Calculated properties

Compound & Space group & Theory & Remark & Alloy formation enthalpy from the C2/m parent compounds LuZrAu4 and LuZrPt4 [meV/atom] \\
\hline
LuZrPt2Au2 & Cm & DFT-PBE & doubtful: the cell and its end members may not have kept one structure & -80.93 \\